First-principles data

We ran HSE06-D3//r2SCAN+rVV10 on Co(MeCp)2 adsorbed on α-cristobalite SiO2(101) with 4.9 single silanols per nm² (coverage 0.61 per nm², intact) (remark: the same calculation in r2SCAN+rVV10 missed its lab check) and found that its adsorption energy (negative if bound) is -0.84 eV.